Compound, Symmetry, System, Method, Remark, Result
uncovered (110) face of molybdenum, -, "C atom (bonded to 3 H and C; C-C 1.51 Å) of intact adsorbed acetone, coverage 0.89 per nm²", RPBE ΔSCF on r2SCAN+rVV10 geometries, not checked against measurements, "core-level C 1s binding-energy shift (relative to C bonded to 3 H and C in gaseous acetone, after adding the adsorbate-free surface's work function) -2.02 eV"
adsorbate-free Ge(001)-(2×1), -, "neutral C atom on Ge's site, 1.28 nm² cell", RPBE//r2SCAN+rVV10, r2SCAN+rVV10 missed its lab check, "segregation energy from layer 9 to the surface layer, negative if favorable -0.30 eV; segregation energy from layer 9 to layer 2, negative if favorable -0.39 eV; third-layer segregation energy between the dimer rows, referenced to the ninth layer, negative if favourable 0.22 eV; E_seg, 9th → 3rd layer, under a dimer row (negative if favorable) -0.61 eV; segregation energy from layer 9 to layer 4 (between dimer rows), negative if favorable 0.20 eV; ΔE(9→4) under a dimer row, negative when favorable -0.46 eV"
reaction [ZnF(H2O)5]⁺ ⇌ [ZnF(OH)(H2O)3] + H2O + H⁺ in aqueous solution, -, -, r2SCAN-D4/SMD//B3LYP-D4 with no outer waters and a literature proton hydration energy, the same calculation in ωB97M-V/SMD missed its lab check; the method's mean absolute error on like measurements is 4.0 log units, pK_a at 25 °C 9.4
"aqueous conversion of [WO2(C6H5O)(OH)(H2O)2] (distorted octahedral, singlet, ligand bound by 1 phenolic O) to [WO2(C6H5O)(OH)(H2O)] (trigonal bipyramidal, singlet, ligand bound by 1 phenolic O)", -, "balanced by liquid water; ligand, in any protonation state: phenolate", ωB97M-V/SMD//B3LYP-D4 with no outer waters, not checked against measurements, Gibbs energy change under standard-state conditions at 25 °C 4.1 kJ/mol
Si2N2O on Si(001), -, "Si dangling bond (backed by three Si, a centre of the Pb family) near the interface, 0.8 Å into the Si from interface 1, total charge +1, reaction: Si-H → bare Si + H in a nearby bond", r2SCAN + harmonic transition-state theory, one path at one site in one model; only H's modes are counted; no tunnelling; the same calculation in HSE06 missed its lab check, k_H/k_D for the reverse reaction at 125 °C 1.7; k_H/k_D for the reverse reaction at 400 °C 1.5
"methylated amorphous SiO2 (a model of SiOCH), with 2.8 Si-CH3 and 1.4 OH per nm²", -, "reaction phenol → OPh* + H* (by O-H scission, opening one of the surface's Si-O bonds), 1.45 nm² cell", optB88-vdW//r2SCAN+rVV10, not checked against measurements; one patch of a glass that a learned potential made; the slab may have a lower form, reaction energy from the separated reactants to the adsorbed products -0.84 eV
bare AlN(10-10), -, "O atom (in C2H3O2; bonded to C, and to Al of the surface; one of 2 alike) of reacted acetic acid (split into C2H3O2 (on Al) and H (on N)), coverage 1.08 per nm²", r2SCAN+rVV10, other products may be lower, O–C bond length 1.26 Å; r(O_ads–Al_surf) 1.86 Å; z − z(top heavy atom of the adsorbate-free surface) 1.7 Å
monoclinic Ga2O3, -, "oxygen–gallium divacancy, charge 0, spin 1/2, on the Ga site with 4 O at a mean 1.84 Å and the O site with 3 Ga at a mean 1.91 Å, about Cs symmetry, nucleus: O with 2 Ga at 1.96 to 1.98 Å, with the most spin", HSE, -, ¹⁷O A_iso -48.0 MHz; anisotropic part b of the ¹⁷O hyperfine interaction (A∥ = a_iso + 2b) -136 MHz; nuclear quadrupole coupling constant of ¹⁷O -14.6 MHz; asymmetry parameter η 0.31; site spin magnetisation (Voronoi-cell integration) 0.933 electrons; s contribution to the site's PAW-sphere spin magnetisation 0.013 electrons
"otherwise H-covered GaN(0001), strained by −1.5% in its plane", -, "reaction CH3* + H* → CH4(g) (recombinative desorption) at two neighbouring top atoms (Ga-CH3 and Ga-H), H on three top atoms in four, 1.02 nm² cell", r2SCAN+rVV10, -, Bader charge of reacting H (TS) 0.09 e; Bader charge of reacting C (TS) -0.42 e
the gas-phase reaction Al(C2H5)2I → Al(C2H5)2 + I, -, -, a collision-limit estimate on r2SCAN-D4//PBE0-D3(BJ) with Lindemann falloff, not checked against measurements, "log k upper limit (base 10, k in s⁻¹) at 300 °C and 100 Pa N2 -15.7"
Cu3Al, Pmmn, "interstitial O, with the a axis shorter than b", LAK + defect scattering theory, not checked against measurements, "Δρ_0,avg/c in the dilute limit 11.4 μΩ cm per at.%"
otherwise clean Si(001)-(2×1) with rebonded SB step edges, -, "reaction CH3* + H* → CH4(g) (recombinative desorption) at the two atoms of the upper terrace's last dimer (Si-CH3 and Ge-H), 4.73 nm² cell", transition-state theory on RPBE//r2SCAN+rVV10, "r2SCAN+rVV10 missed its lab check on barriers; a structure isn't fully relaxed; the steps were kept buckled, though a level form with spins is lower in some methods", "log10 of the rate coefficient for crossing the barrier, in s⁻¹, at 400 °C -3.4; log10 of the rate coefficient for crossing the barrier, in s⁻¹, at 600 °C 0.5; log10 of the rate coefficient for crossing the barrier, in s⁻¹, at 800 °C 3.0; log10 of the rate coefficient for crossing the barrier, in s⁻¹, at 1000 °C 4.6"
gas-phase reaction ZrCl3(OiPr) → ZrHCl3 + Me2CO, -, -, transition-state theory on ωB97M(2)//PBE0-D3(BJ), not checked against measurements; the saddle lies below the separated products; a structure keeps a stray imaginary mode, log10 of the high-pressure-limit rate constant in s⁻¹ at 200 °C -10.8; log10 of the high-pressure-limit rate constant in s⁻¹ at 300 °C -5.7; log10 of the high-pressure-limit rate constant in s⁻¹ at 400 °C -2.1
Br/Cu(111) at a coverage of 1.5 atoms/nm², -, "recoil ejection of CuBr from the surface, kick along the outward normal to the group CuBr as a whole with ligands that it shared with its neighbours, which has 9 Cu-Cu and 2 Br-Cu bonds to the surface and whose Cu lies 2.02 Å below the highest atom, 0.66 nm² cell at 0 K", r²SCAN, this method missed its lab check on differences between elements' cohesive energies, frozen-fragment dissociation energy for loss of neutral CuBr 4.89 eV
bimolecular gas-phase exchange SiH(CH3)3 + SiH2Cl2 → SiCl(CH3)3 + SiH3Cl, -, -, ωB97M-V//ωB97X-D3(BJ), not checked against measurements, "enthalpy of activation at 298 K (singlet pathway, from separated reactants) 142.2 kJ/mol"
gas-phase dissociative ionization e⁻ + MgCl(OEt) → Mg(OEt) + Cl⁺ + 2 e⁻, -, -, PBE0-D3(BJ)//ωB97X-D3(BJ), not checked against measurements, thermodynamic threshold energy at 0 K 17.63 eV